Calculated properties

AlPd5Mg2 in Pbam, #55 by DFT (r2SCAN) => lattice constant a 5.440 Å, lattice constant b 10.62 Å, lattice constant c 4.126 Å, density 8.470 g/cm³, mean distance to the nearest neighbour 2.602 Å, shortest distance between two atoms 2.546 Å
AgIn4AlTe8 in P-42m by LAK => formation energy -0.48 eV per atom
Ruddlesden-Popper TiSr2O4, Gd_Ti center, 1 in 5 by DFT (r2SCAN) => net spin moment of the cell 6 μB, largest spin moment on one atom 6.535 μB
SnHgNa2Se4 in I-42m, #121 by hybrid DFT (HSE06) => theoretical band gap 2.10 eV